Calculated properties

Fe$_5$GeB$_2$ (I4/mcm, #140), fluorine interstitial (F$_{\mathrm{i}}$)
functional: r2SCAN
binding energy of an extra fluorine atom to the host lattice: 0.80 eV
partial atomic volume of a single added F atom: 11.4 Å3
change in total cell magnetisation on addition of one fluorine atom: 0.93 μB

titanium arsenide (P6$_3$/mmc, #194), fluorine interstitial (F$_{\mathrm{i}}$)
functional: r2SCAN
binding energy of an extra fluorine atom to the host lattice: 1.06 eV
partial atomic volume of a single added F atom: 10.8 Å3
change in total cell magnetisation on addition of one fluorine atom: 0.00 μB

Zr$_5$Al$_3$C (P6$_3$/mcm, #193), fluorine interstitial (F$_{\mathrm{i}}$)
functional: r2SCAN
binding energy of an extra fluorine atom to the host lattice: 3.18 eV
partial atomic volume of a single added F atom: 10.6 Å3
change in total cell magnetisation on addition of one fluorine atom: 0.00 μB

Hf$_2$ZrN$_2$ (R-3m, #166), fluorine interstitial (F$_{\mathrm{i}}$)
functional: r2SCAN
binding energy of an extra fluorine atom to the host lattice: 3.49 eV
partial atomic volume of a single added F atom: 7.1 Å3
change in total cell magnetisation on addition of one fluorine atom: 0.00 μB

CrB-type scandium monosilicide, fluorine interstitial (F$_{\mathrm{i}}$)
functional: revTPSS
binding energy of an extra fluorine atom to the host lattice: 3.10 eV
partial atomic volume of a single added F atom: 7.6 Å3
change in total cell magnetisation on addition of one fluorine atom: 0.00 μB

Sc$_4$HfN$_5$ (Immm, #71), fluorine interstitial (F$_{\mathrm{i}}$)
functional: r2SCAN
binding energy of an extra fluorine atom to the host lattice: 0.48 eV
partial atomic volume of a single added F atom: 12.4 Å3
change in total cell magnetisation on addition of one fluorine atom: 0.00 μB

Ta$_4$AlC$_3$ MAX phase, fluorine interstitial (F$_{\mathrm{i}}$)
functional: r2SCAN
binding energy of an extra fluorine atom to the host lattice: 2.39 eV
partial atomic volume of a single added F atom: 5.6 Å3
change in total cell magnetisation on addition of one fluorine atom: 0.00 μB

orthorhombic palladium monogermanide, fluorine interstitial (F$_{\mathrm{i}}$)
functional: r2SCAN
remark: with the framework broken
binding energy of an extra fluorine atom to the host lattice: 0.60 eV

V4C3 (Cmmm), interstitial F
functional: r2SCAN
binding energy of an extra fluorine atom to the host lattice: 2.19 eV
partial atomic volume of a single added F atom: 6.9 Å3
change in total cell magnetisation on addition of one fluorine atom: 0.00 μB

ErNi2Al3 intermetallic (P6/mmm), fluorine interstitial (F_i)
functional: r2SCAN
remark: 4f moments left out
binding energy of an extra fluorine atom to the host lattice: 4.09 eV
partial atomic volume of a single added F atom: 3.9 Å3
change in total cell magnetisation on addition of one fluorine atom: 0.00 μB

Ti3RhN (Cmcm), interstitial F
functional: r2SCAN
binding energy of an extra fluorine atom to the host lattice: 2.47 eV
partial atomic volume of a single added F atom: 7.1 Å3
change in total cell magnetisation on addition of one fluorine atom: 0.00 μB

Sc5Zr3N8 (R-3m), interstitial F
functional: r2SCAN
binding energy of an extra fluorine atom to the host lattice: 0.92 eV
partial atomic volume of a single added F atom: 12.1 Å3
change in total cell magnetisation on addition of one fluorine atom: 0.00 μB

Pt$_2$Ge$_5$ (C2/c, #15), fluorine interstitial (F$_{\mathrm{i}}$)
functional: r2SCAN
remark: with the framework broken
binding energy of an extra fluorine atom to the host lattice: 1.88 eV

Sc$_3$ZrN$_3$ (I-43m, #217), fluorine interstitial (F$_{\mathrm{i}}$)
functional: r2SCAN
binding energy of an extra fluorine atom to the host lattice: 5.07 eV
partial atomic volume of a single added F atom: 1.0 Å3
change in total cell magnetisation on addition of one fluorine atom: 0.00 μB

V$_2$GaC MAX phase, fluorine interstitial (F$_{\mathrm{i}}$)
functional: r2SCAN
binding energy of an extra fluorine atom to the host lattice: 1.48 eV
partial atomic volume of a single added F atom: 9.6 Å3
change in total cell magnetisation on addition of one fluorine atom: 0.00 μB

FeB-type titanium monosilicide, fluorine interstitial (F$_{\mathrm{i}}$)
functional: r2SCAN
binding energy of an extra fluorine atom to the host lattice: 0.62 eV
partial atomic volume of a single added F atom: 10.6 Å3
change in total cell magnetisation on addition of one fluorine atom: 0.00 μB

TiTa2C2 (C2/c), interstitial F
functional: PBEsol
binding energy of an extra fluorine atom to the host lattice: 2.35 eV
partial atomic volume of a single added F atom: 4.6 Å3
change in total cell magnetisation on addition of one fluorine atom: 0.00 μB

Pd6Ag3Te (P21/m), interstitial F
functional: r2SCAN
binding energy of an extra fluorine atom to the host lattice: 1.02 eV
partial atomic volume of a single added F atom: 16.8 Å3
change in total cell magnetisation on addition of one fluorine atom: 0.00 μB

ordered ZnTe$_{0.5}$Se$_{0.5}$ (P-4m2, #115), fluorine interstitial (F$_{\mathrm{i}}$)
functional: r2SCAN+rVV10
remark: may include the filling of a band
binding energy of an extra fluorine atom to the host lattice: 2.07 eV

NiCu$_{15}$ (P-6m2, #187), fluorine interstitial (F$_{\mathrm{i}}$)
functional: r2SCAN
binding energy of an extra fluorine atom to the host lattice: 0.08 eV
partial atomic volume of a single added F atom: 15.1 Å3
change in total cell magnetisation on addition of one fluorine atom: 0.00 μB

Zn2Sn2As3N (C2), interstitial F
functional: r2SCAN
binding energy of an extra fluorine atom to the host lattice: 2.27 eV
partial atomic volume of a single added F atom: 5.5 Å3
change in total cell magnetisation on addition of one fluorine atom: 0.00 μB

Y$_8$Si$_{11}$ (Imm2, #44), fluorine interstitial (F$_{\mathrm{i}}$)
functional: r2SCAN
binding energy of an extra fluorine atom to the host lattice: 4.38 eV
partial atomic volume of a single added F atom: 7.2 Å3
change in total cell magnetisation on addition of one fluorine atom: 0.00 μB

L12 Cu$_3$Al (Pm-3m, #221), fluorine interstitial (F$_{\mathrm{i}}$)
functional: r2SCAN
binding energy of an extra fluorine atom to the host lattice: 0.57 eV
partial atomic volume of a single added F atom: 16.0 Å3
change in total cell magnetisation on addition of one fluorine atom: 0.00 μB

Mn2FeGe3 (Cmmm), interstitial F
functional: r2SCAN
binding energy of an extra fluorine atom to the host lattice: 2.84 eV
partial atomic volume of a single added F atom: 5.2 Å3
change in total cell magnetisation on addition of one fluorine atom: 0.13 μB

yttrium carbodiimide (C2/m, #12), fluorine interstitial (F$_{\mathrm{i}}$)
functional: r2SCAN
remark: may include the filling of a band
binding energy of an extra fluorine atom to the host lattice: 2.18 eV

Ti$_4$Ga$_2$AlGe$_5$ (I-4m2, #119), fluorine interstitial (F$_{\mathrm{i}}$)
functional: r2SCAN
binding energy of an extra fluorine atom to the host lattice: 1.84 eV
partial atomic volume of a single added F atom: 14.1 Å3
change in total cell magnetisation on addition of one fluorine atom: 0.00 μB

Nb$_5$Ge (Cmmm, #65), fluorine interstitial (F$_{\mathrm{i}}$)
functional: BEEF-vdW
remark: in a cell of 12 atoms
binding energy of an extra fluorine atom to the host lattice: 1.40 eV
partial atomic volume of a single added F atom: 11.0 Å3

Fe$_2$CoSn (F-43m, #216), fluorine interstitial (F$_{\mathrm{i}}$)
functional: r2SCAN
remark: with a doubt in its output
binding energy of an extra fluorine atom to the host lattice: -0.08 eV

TlTb$_5$Te$_4$ (I4/m, #87), fluorine interstitial (F$_{\mathrm{i}}$)
functional: r2SCAN+rVV10
remark: 4f moments left out
binding energy of an extra fluorine atom to the host lattice: 4.02 eV
partial atomic volume of a single added F atom: 8.6 Å3
change in total cell magnetisation on addition of one fluorine atom: 0.00 μB

Pt$_3$Cu (Cmmm, #65), fluorine interstitial (F$_{\mathrm{i}}$)
functional: r2SCAN
binding energy of an extra fluorine atom to the host lattice: -0.30 eV
partial atomic volume of a single added F atom: 10.2 Å3
change in total cell magnetisation on addition of one fluorine atom: 0.00 μB

CuGe$_{64}$ (R-3m, #166), fluorine interstitial (F$_{\mathrm{i}}$)
functional: r2SCAN
binding energy of an extra fluorine atom to the host lattice: 2.46 eV
partial atomic volume of a single added F atom: -0.8 Å3
change in total cell magnetisation on addition of one fluorine atom: 0.00 μB

Zr2GaC (P63/mmc), interstitial F
functional: r2SCAN
binding energy of an extra fluorine atom to the host lattice: 3.96 eV
partial atomic volume of a single added F atom: 4.6 Å3
change in total cell magnetisation on addition of one fluorine atom: 0.00 μB